formula, symmetry, case, theory, remark, result, observed
MgAl2Se4, "R-3m, No. 166", "sheet, 2-layer", HSE03+SOC, -, computed band gap 1.9 eV, -
SrAgO2, "C2/m, No. 12", -, r²SCAN+rVV10, -, volume 15 Å³ per atom, -
YbAu2, "I4/mmm, No. 139", "(110) facet, 5.2 Å thick layer", DFT (r2SCAN), -, work function 3.3 eV, -
spinel MgGa2O4, Fd-3m, -, SevenNet-l3i5 (machine-learned potential), -, shear modulus (Hill average) 70.40 GPa; Young's modulus (Hill average) 184.3 GPa; elastic constant C11 216.2 GPa; elastic constant C12 133.3 GPa; elastic constant C44 100.4 GPa; Poisson's ratio (Hill average) 0.309, "C11 = 280.2 GPa (spinel, single crystal, 295 K, resonant ultrasound spectroscopy), C12 = 148.02 GPa (spinel, single crystal, 295 K, resonant ultrasound spectroscopy), C44 = 129.87 GPa (spinel, single crystal, 295 K, resonant ultrasound spectroscopy)"
MgIn2SiO6, "I4/m, No. 87", -, rMS-RPBEl, -, mean electron mass 0.21 electron masses, -
CuAl2-type FeSn2, -, "Nb_Fe, 12.5% Nb substitution", DFT (r2SCAN), not the ground state, lattice constant a 6.688 Å; lattice constant c 5.324 Å; mean distance from the doped site to its 10 nearest neighbours 2.868 Å; change in volume per atom 2.701 %, -
In9GaSn2, P4/mmm, "neutral In-on-Sn antisite, 24-atom cell", DFT (LDA), -, density of states within about 0.4 eV of the Fermi level 0.486 states/eV per atom, -
ZrNi4Ga, "F-43m, No. 216", "neutral Zr_Ni, calculated in a cell of 24 atoms", DFT (r2SCAN), -, density of states within about 0.4 eV of the Fermi level 0.675 states/eV per atom, -
ScRhPtSn, I-4m2, "(100) surface, 8.4 Å film", PET-MAD-S 1.6 (machine-learned potential), -, surface energy 1.3 J/m², -
Sc3InAl3N7, Cm, "neutral N vacancy (site 1 of 7), 42-atom cell", hybrid DFT (HSE06), -, computed widest gap near the Fermi level 1.900 eV; computed gap between filled and empty levels 0.000 eV, -
Ga2Al3P5, "C2, No. 5", "(100) facet, 12.9 Å thick layer", DFT (r2SCAN), -, surface energy 1.7 J/m², -
MgPtAs, "F-43m, No. 216", "(110) facet, 10.7 Å thick layer", vdW-DF3-opt2, -, density of states within about 0.2 eV of the Fermi level 0.351 states/eV per atom, -
TiVRhGa, "F-43m, No. 216", "Ru_Rh, substitution level 1/8", r²SCAN+rVV10, -, net spin moment of the cell 23 μB; largest spin moment on one atom 2.394 μB, -
RuCo2AlC, "P4/mmm, No. 123", "Ge_C, 25% Ge substitution", PBEsol+DMFT, -, largest lasting moment of a d shell in the paramagnet 0.458 μB; largest instantaneous moment of a d shell 1.498 μB, -
Cu5O8, "F-43m, No. 216", -, DFT-PBEsol, -, volume 10 Å³ per atom, -
Cd3HgSeTe3, "Cm, No. 8", -, hybrid DFT (HSE06), -, lattice constant a 15.15 Å; lattice constant b 4.578 Å; lattice constant c 7.906 Å; density 6.149 g/cm³; mean distance to the nearest neighbour 2.752 Å; β of the conventional cell 100.2 °, -
TiMo3, "Fm-3m, No. 225", "(110) facet, 8.8 Å thick layer", hybrid DFT (HSE06), -, density of states within about 0.2 eV of the Fermi level 0.713 states/eV per atom, -
VPd2NiGe2, "P-4m2, No. 115", "(001) facet, 13.3 Å thick layer", PBEsol+DMFT, -, largest lasting moment of a d shell in the paramagnet 1.544 μB; largest instantaneous moment of a d shell 2.350 μB, -
HgZn2O3, "Fdd2, No. 43", "(010) facet, 10.2 Å thick layer", hybrid DFT (HSE06), -, computed band gap 1.8 eV, -
Cr3C, "Pnma, No. 62", "(001) facet, 4.5 Å thick layer", DFT (r2SCAN), -, mean distance to the nearest neighbour 1.961 Å; distance between the film's outermost nuclei 3.073 Å; shortest distance between two atoms 1.929 Å, -
VW, "Cmmm, No. 65", -, DFT-PBEsol, -, lattice constant a 3.066 Å; lattice constant b 4.401 Å; lattice constant c 4.250 Å; density 13.60 g/cm³; mean distance to the nearest neighbour 2.620 Å; shortest distance between two atoms 2.620 Å, -
FeCo2Pt, "I-4m2, No. 119", "(100) facet, 7.2 Å thick layer", PET-OMat-S (machine-learned potential), -, surface energy 2.3 J/m², -
AgVO3, "P1, No. 1", "Ta_V (site 3 of 4), substitution level 1/8", N12, -, computed widest gap near the Fermi level 1.489 eV; computed gap between filled and empty levels 1.489 eV, -
NiTi, "Pnma, No. 62", "(001) facet, 10.1 Å thick layer", r²SCAN+rVV10, -, surface energy 2.6 J/m², -